| compound | symmetry | experimental value | method | calculated energy gap [eV] |
|---|---|---|---|---|
| orthorhombic ScGaTe2Se | Pnma | - | r2SCAN+rVV10 | 1.06 |
| beta-NaN3 | - | - | HSE06 | 5.35 |
| monoclinic Pb2TiReO6 | C2/m | - | HSE06 | 1.02 |
| triclinic Ag3(HSeO4)(SeO4) | P1 | - | HSE06 | 2.61 |
| orthorhombic SrFe2OS2 | Pmmn | - | HSE06 | 2.51 |
| tetragonal VMn2 | I4/mmm | - | PBEsol | 0.00 |
| trigonal Pd5As3 | P3121 | Pd5As3 (phase not stated): band gap 0 eV (a metal, no gap) | r2SCAN+rVV10 | 0.00 |
| Fe3(BO3)2 | Pnnm | - | r2SCAN+U | 2.56 |